Simulation summary

formula; symmetry; system; method; atomic spin population (Voronoi partitioning) [electrons]; site-projected net spin of s character (PAW sphere) [electrons]; p-projected spin magnetization within the atom's PAW sphere [electrons]
diamond cubic Si; Fd-3m, No. 227; pair made of substitutional B and substitutional Pt (B(Si)–Pt(Si)), charge 0, spin 1/2, about C3v symmetry, nucleus: Si with 4 Si at 2.35 to 2.37 Å, 6.14 Å from the atom with the most spin, mean of 3 alike; DFT-HSE06; 0.033; 0.003; 0.013